Computed values

* KMgH3 (Pm-3m), +1.5% biaxial strain in the (001) plane, other dimensions held: PBEsol E(ε) − E(0) 1.056 meV atom⁻¹, mean in-plane stress (negative in compression) 1.289 GPa
* Cu2SeI2 (Pmmm), on the lattice of Cu2SeBr2: LDA D(E) averaged from about 0.2 eV below to about 0.2 eV above EF 0.784 states/eV per atom
* LaInAs (I4_1md, No. 109): PET-OMat-S (machine-learned potential) elastic modulus C44 15.65 GPa
* Hf2NbMoN4 (P3m1, No. 156), under biaxial strain of +1.6% in the (0001) plane, other dimensions fixed: LDA D(E) averaged from about 0.2 eV below to about 0.2 eV above EF 0.517 states/eV per atom
* ordered W0.6Mo0.4 (C2/m, No. 12): PBEsol mean atomic volume 15.5 Å3/atom
* TaSnPt2Te8 (P2/m): rev-vdW-DF2 mean atomic volume 27.8 Å3/atom
* Li7Pb2 (Cmmm): PET-OMAD-S (machine-learned potential) Hill shear modulus 18.22 GPa, aggregate Young's modulus Y (VRH) 43.66 GPa, ν (Hill average) 0.198, longitudinal wave velocity of the polycrystalline aggregate 3.201 km/s, S-wave velocity of the polycrystalline material 1.964 km/s, Debye temperature from elastic constants 245.9 K
* ordered RuGe0.5Si0.5 (P2_1/m, No. 11): PET-OMat-S (machine-learned potential) (remark: without LO-TO splitting) highest phonon wavenumber at q = 0 (without LO–TO splitting) 384 cm^-1
* Hf2CB (R-3m, No. 166): PET-OMAD-S (machine-learned potential) elastic modulus C44 158.3 GPa, ν (Hill average) 0.246, longitudinal wave velocity of the polycrystalline aggregate 5.459 km/s, S-wave velocity of the polycrystalline material 3.170 km/s, Debye temperature from elastic constants 445.5 K
* TiN (Fm-3m, No. 225), in the unit cell of HfN: PBEsol elastic modulus C44 132.6 GPa, ν (Hill average) 0.142, longitudinal wave velocity of the polycrystalline aggregate 7.366 km/s, S-wave velocity of the polycrystalline material 4.758 km/s, Debye temperature from elastic constants 690.0 K; vs expt.: unstrained TiN (B1, Fm-3m): Debye temperature 636 K (calorimetric, computed per mole of metal atoms, not per mole of all atoms, low-temperature specific heat); unstrained TiN (cubic, Fm-3m): Poisson's ratio 0.19
* Ta3SbO10 (Pm, No. 6): PBE hole eff. mass (directional harmonic avg.) 2.198 m_e
* CsKO (F-43m, No. 216): PBE computed minimum direct band gap 2.274 eV
* ZnTaSb2 (R3m, No. 160): PET-OMAD-S (machine-learned potential) bulk elastic modulus 44 GPa
* Ga4Te2SeS (Pm, No. 6): HSE06@PBE computed band-gap energy 1.03 eV
* K2Ni2Nb4O13 (C2/m): PBE+U computed lowest unoccupied minus highest occupied band energy on the Brillouin-zone sampling grid (can exceed the band gap, 0 if smaller than 0.1 eV) 2.10 eV
* BiFe2AlO6 (R3, No. 146): MACE-MPA-0 (machine-learned potential) lowest zone-center optical phonon frequency (negative if imaginary) 105.1 cm^-1
* WN (P63mc): PBEsol (remark: without LO-TO splitting) highest phonon wavenumber at q = 0 (without LO–TO splitting) 730 cm^-1
* GaB4N4P (R3m, No. 160): PET-OMat-S (machine-learned potential) Hill shear modulus 177.4 GPa, aggregate Young's modulus Y (VRH) 426.1 GPa, elastic modulus C11 419.9 GPa, elastic modulus C12 136.8 GPa, elastic modulus C13 89.75 GPa, elastic modulus C33 696.0 GPa
* ordered MgS0.5Se0.5 (Ima2, No. 46): PET-OMAD-S+D3(BJ) (machine-learned potential) mean atomic volume 23.5 Å3/atom
* InBSb2 (R3m): PBE (remark: without LO-TO splitting) highest phonon wavenumber at q = 0 (without LO–TO splitting) 496 cm^-1
* GeHf2O6 (C222, No. 21): r2SCAN formation enthalpy -2.93 eV per atom
* K5NaTe3 (P-62m, No. 189): LDA CBM effective mass 0.21 m_e
* HfSiC2 (P3m1, No. 156): HSE06@PBE computed minimum direct band gap 1.995 eV
* ordered In0.25Ga0.75N (P3m1, No. 156): PBE mean atomic volume 13.1 Å3/atom